Calculated properties

According to r2SCAN+rVV10, an unsupported 6-cation-layer ZrO2 (101) slab cleaved from the tetragonal P42/nmc phase (indexed on a 3.6 × 3.6 × 5.2 Å cell, with 2 H2O taken up on each face, doped with 1 Sr for Zr and 1 O vacancy per 45 Å² cell, dopants in the outermost cation layer) (remark: not checked against measurements; sensitive to the arrangement of H) has a doping-induced change in the vacuum level difference (dopant-side surface minus opposite surface) of -1.14 eV.